Calculated properties

Task: estimate the r2SCAN+rVV10 result for EtOH adsorbed on bare TiC(100) (coverage 0.82 per nm², intact).
Answer: shortest bond from adsorbate O to surface Ti 2.24 Å and maximum adsorption-induced C–O bond length change 0.015 Å